Simulation summary

PBEsol run on AlN(10-10), with one OH on each top Al and one H on each top N, band of the Al-O stretch of OH bonded to Al and Mo (one mode per cell) at the reacting site after the step O-H* + MoO2Cl2 → O-MoO2Cl* + HCl, 0.9 nm² cell (remark: the product may have lower forms) finished: harmonic wavenumber = 727 cm-1
r2SCAN+rVV10 run on α-cristobalite SiO2(101) with a single-silanol density of 4.9 nm⁻², band of the symmetric In-C stretch of CH3 bonded to In (one mode per cell) at the reacting site after the step Hf-O-H* + InMe3 → Hf-O-InMe2* + CH4 (earlier: HfCl4 binds at O-H and loses Cl as HCl, then H2O replaces the grafted group's Cl with OH, releasing HCl (three times)), lateral cell size 1.6 nm² (remark: such values missed their lab check in r2SCAN+rVV10; the product may have lower forms) finished: harmonic wavenumber = 486 cm-1, harmonic wavenumber with D in place of H = 443 cm-1
r2SCAN+rVV10 run on surface-hydroxylated α-Al2O3(0001) with bridge-bonded OH at an areal density of 15.3 nm⁻², band of the Al-O stretch of OH bonded to two Al and Mo (mixed with the Al-O stretch of O bonded to two Al and Mo; one mode per cell) at the reacting site after the step O-H* + O-MoF5* → (O)2MoF4* + HF (earlier: MoF6 binds at O-H and loses F as HF), lateral cell size 1.4 nm² (remark: such values missed their lab check in r2SCAN+rVV10; the product may have lower forms; less sure, as it couples to atoms that were held) finished: harmonic wavenumber = 646 cm-1
RPBE at r2SCAN's lattice run on rhombohedral lanthanum aluminum oxide, Si–H complex (Si_Al–H_i), charge 0, C1 symmetry, local vibrational mode: the 3rd highest of 3 (remark: may depend on the cell's size and k-points) finished: harmonic wavenumber = 1222 cm-1